DFT results

[HSE06 hybrid DFT] near-interface V_Si at SiO2/relaxed Si0.25Ge0.75(001), 8.0 Å into the Si0.25Ge0.75 from interface 1, at a site bonded to 3 Ge + 1 Si (remark: one site in one model; shallow levels aren't counted; includes a wider rearrangement of the stack): lowest-energy charge state with the Fermi level at the Si0.25Ge0.75 valence band edge = 0.00 e, stable charge state at the CBM of Si0.25Ge0.75 = -2 e